Computed values

Task: estimate the r2SCAN result for a Zr-for-Hf substitution (ZrHf) in Cr3WHf2 (R-3m, rhombohedral) (doped with 12.5% zirconium).
Answer: near-Fermi-level density of states (DOS, window half-width ≈ 0.4 eV) 0.616 states/eV per atom

Q: What does BEEF-vdW give for Mn substituting for Fe in FePt2Ni (P4/mmm) (1 in 8)?
A: The near-Fermi-level density of states (DOS, window half-width ≈ 0.4 eV) is 0.892 states/eV per atom, the spin polarization near the Fermi level is -51.69 %, the total spin magnetic moment of the cell is 38.45 μB and the largest local spin magnetic moment μ_spin is 3.749 μB.

Task: estimate the HSE06 result for a neutral Si-on-Ge antisite (SiGe) (next to 2 Ge and 2 Si) in Ge4SiC (I-4m2, tetragonal) (30-site supercell).
Answer: near-Fermi-level density of states (DOS, window half-width ≈ 0.4 eV) 0.022 states/eV per atom

Q: What does PBEsol give for Ta substituting for Hf (site 2 of 2) in Hf4ZnGeC2 (P-6m2) (1 in 16)?
A: The near-Fermi-level density of states (DOS, window half-width ≈ 0.4 eV) is 0.401 states/eV per atom.

Q: What does TM give for a Hf-for-Nb substitution (HfNb) in ordered Ta0.75Nb0.25Mo (P4/mmm, tetragonal) (substitution level 1/4)?
A: The near-Fermi-level density of states (DOS, window half-width ≈ 0.4 eV) is 0.813 states/eV per atom.

Q: What does r²SCAN+rVV10 give for a Ta-for-vanadium substitution (Ta_V) (next to 4 Co, 6 Ga and 4 V) in Ga2Co2V3 (R-3m, rhombohedral) (substitution level 1/12) (remark: doubtful)?
A: The near-Fermi-level density of states (DOS, window half-width ≈ 0.4 eV) is 0.612 states/eV per atom, the spin polarization near the Fermi level is 20.50 %, the total spin magnetic moment of the cell is 10.52 μB and the largest local spin magnetic moment μ_spin is 1.248 μB.

Task: estimate the r2SCAN result for a neutral Ni vacancy (site 5 of 5) in CrNi14Cu (P4/mmm) (32-atom cell).
Answer: near-Fermi-level density of states (DOS, window half-width ≈ 0.4 eV) 1.167 states/eV per atom, spin polarization near the Fermi level -46.64 %, total spin magnetic moment of the cell 23.68 μB and largest local spin magnetic moment μ_spin 2.834 μB

Task: estimate the r2SCAN result for a neutral Ni monovacancy (VNi) in Ni3IrY2 (R-3m, rhombohedral) (24-site supercell).
Answer: near-Fermi-level density of states (DOS, window half-width ≈ 0.4 eV) 0.790 states/eV per atom

Q: What does PBEsol give for a neutral Ga-on-Mg antisite in Mg3Y3PdCuGa (P3) (27-atom cell)?
A: The near-Fermi-level density of states (DOS, window half-width ≈ 0.4 eV) is 0.698 states/eV per atom.

Q: What does TM give for a neutral Sc-on-Cu antisite (ScCu) in InCuPd2Sc4 (R-3m, rhombohedral) (32-site supercell)?
A: The near-Fermi-level density of states (DOS, window half-width ≈ 0.4 eV) is 0.890 states/eV per atom.

Q: What does r2SCAN give for Sc3C2Sb (P6_3/mmc, hexagonal)?
A: The near-Fermi-level density of states (DOS, window half-width ≈ 0.4 eV) is 0.535 states/eV per atom.

Task: estimate the BLYP result for Sn5Co2Lu4 (C2/m, monoclinic).
Answer: near-Fermi-level density of states (DOS, window half-width ≈ 0.4 eV) 0.612 states/eV per atom

Q: What does HSE06 give for a Fe-for-Al substitution (FeAl) (4-fold site) in Al2Zr2Hf2C5 (Cm, monoclinic) (substitution level 1/6)?
A: The near-Fermi-level density of states (DOS, window half-width ≈ 0.4 eV) is 0.225 states/eV per atom.

Q: What does PBEsol give for a neutral Ta interstitial in TaNb2MoGe8 (Pm) (24-atom cell)?
A: The near-Fermi-level density of states (DOS, window half-width ≈ 0.4 eV) is 0.252 states/eV per atom.

Q: What does LDA give for Bi2In5Te (Fmm2, orthorhombic)?
A: The near-Fermi-level density of states (DOS, window half-width ≈ 0.4 eV) is 0.446 states/eV per atom.

Q: What does PBEsol give for an In-for-Zn substitution (InZn) in Zn4Cu4Au (I4/mmm, tetragonal) (substitution level 1/12)?
A: The near-Fermi-level density of states (DOS, window half-width ≈ 0.4 eV) is 0.276 states/eV per atom.

Q: What does LDA give for an As-for-S substitution (AsS) in Pt2TaSSe5 (P3m1, trigonal) (substitution level 1/4)?
A: The near-Fermi-level density of states (DOS, window half-width ≈ 0.4 eV) is 0.300 states/eV per atom.

Q: What does r²SCAN+rVV10 give for a neutral Nb monovacancy (VNb) (next to 12 Mn, 3 Nb and 1 Si) in Mn8Nb3Si (P3m1, trigonal) (36-site supercell) (remark: doubtful)?
A: The near-Fermi-level density of states (DOS, window half-width ≈ 0.4 eV) is 0.913 states/eV per atom, the spin polarization near the Fermi level is -7.33 %, the total spin magnetic moment of the cell is 20.87 μB and the largest local spin magnetic moment μ_spin is 2.760 μB.

Task: estimate the LAK result for Sc2Pd2Pb (P4/mbm).
Answer: near-Fermi-level density of states (DOS, window half-width ≈ 0.4 eV) 0.461 states/eV per atom

Q: What does HSE06 give for a neutral Zr-on-Cu antisite in Sc2ZrNiCu2Al3 (Amm2) (36-atom cell)?
A: The near-Fermi-level density of states (DOS, window half-width ≈ 0.4 eV) is 0.525 states/eV per atom.

Q: What does PBEsol give for a neutral Rh-on-Hf antisite (RhHf) in RhHfP (P31m, trigonal) (27-site supercell)?
A: The near-Fermi-level density of states (DOS, window half-width ≈ 0.4 eV) is 0.528 states/eV per atom.

Q: What does HSEsol give for a Co-for-Pt substitution (CoPt) (12-fold site) in Bi2Pt7CaP2 (I4/mmm, tetragonal) (substitution level 1/14)?
A: The near-Fermi-level density of states (DOS, window half-width ≈ 0.4 eV) is 0.295 states/eV per atom, the spin polarization near the Fermi level is -2.75 %, the total spin magnetic moment of the cell is 1.919 μB and the largest local spin magnetic moment μ_spin is 1.921 μB.

Task: estimate the rev-vdW-DF2 result for NbW2AlN4 (Pm).
Answer: near-Fermi-level density of states (DOS, window half-width ≈ 0.4 eV) 0.382 states/eV per atom

Task: estimate the vdW-DF-cx result for Al7Ga5 (C2/m, monoclinic).
Answer: near-Fermi-level density of states (DOS, window half-width ≈ 0.4 eV) 0.398 states/eV per atom

Q: What does r2SCAN give for a Cd-for-Zn substitution (CdZn) in InZnCo2Ir2Ti2 (P-4m2, tetragonal) (substitution level 1/4)?
A: The near-Fermi-level density of states (DOS, window half-width ≈ 0.4 eV) is 0.417 states/eV per atom, the spin polarization near the Fermi level is 27.68 %, the total spin magnetic moment of the cell is 5.277 μB and the largest local spin magnetic moment μ_spin is 1.306 μB.

Task: estimate the r2SCAN result for a neutral Zn monovacancy (VZn) in Zn2Au2MgBa (C2/m, monoclinic) (24-site supercell).
Answer: near-Fermi-level density of states (DOS, window half-width ≈ 0.4 eV) 0.419 states/eV per atom

Q: What does LDA give for a neutral Sc vacancy (site 5 of 5) in Sc12GaAl3 (P4/mmm) (32-atom cell)?
A: The near-Fermi-level density of states (DOS, window half-width ≈ 0.4 eV) is 1.300 states/eV per atom.

Task: estimate the PBEsol result for a neutral Y vacancy (next to 4 Ga and 3 Pd) in Y2PdGa (P21/m) (32-atom cell).
Answer: near-Fermi-level density of states (DOS, window half-width ≈ 0.4 eV) 0.725 states/eV per atom

Q: What does PBEsol give for In2Ag3AuNi6 (P3m1, trigonal)?
A: The near-Fermi-level density of states (DOS, window half-width ≈ 0.4 eV) is 1.039 states/eV per atom.

Task: estimate the LDA result for HfTiSi (Pnma).
Answer: near-Fermi-level density of states (DOS, window half-width ≈ 0.4 eV) 0.963 states/eV per atom

Q: What does r2SCAN give for the neutral H interstitial (H_i) in In3Pd12Sb (P4/mmm, tetragonal) (32-site supercell)?
A: The near-Fermi-level density of states (DOS, window half-width ≈ 0.4 eV) is 0.525 states/eV per atom.

Task: estimate the r²SCAN+rVV10 result for ZnTiHfN (Cmcm, orthorhombic).
Answer: near-Fermi-level density of states (DOS, window half-width ≈ 0.4 eV) 0.404 states/eV per atom